Computed values

| crystal | space group | case | functional | remark | result |
|---|---|---|---|---|---|
| a-In–Ga–Zn–O with cation ratio In:Ga:Zn = 2:3:1 | - | O atom (bonded to 1 In, 2 Ga and 1 Zn; 2.86 Å from the defect) at interstitial H (charge -1; as a hydroxyl; nearest metals Ga at 2.3 Å, In at 2.8 Å, In at 2.8 Å, In at 2.9 Å and Ga at 2.9 Å) | HSE06 on r2SCAN geometries | such values missed their lab check; a learned potential made the glass; metals trap two of the electrons, and in HSE06 such forms are almost never as stable as charge +1; includes a lasting rearrangement of the glass | quadrupole coupling C_Q of ¹⁷O 2.94 MHz |
| wurtzite AlN | P63mc | Sc on Al's site next to Si on Al's site, charge 0, spin 1/2, about C1 symmetry, nucleus: Sc with 4 N at 2.05 to 2.13 Å, part of the defect and with the most spin | HSE06 | - | net spin on the atom (in its Voronoi cell) 0.359 electrons; net s spin on the atom (in its PAW sphere) 0.011 electrons; net p spin on the atom (in its PAW sphere) 0.034 electrons; net d spin on the atom (in its PAW sphere) 0.245 electrons |